Computed values

diiridium phosphide (111) surface (Fm3̄m), thickness t = 16.1 Å | DFT-PBE | surface energy: 1.8 J/m2
SnGeSe₂ (112̄0) surface (R3m), thickness t = 8.2 Å | SevenNet-l3i5 (machine-learned potential) | surface energy: 0.2 J/m2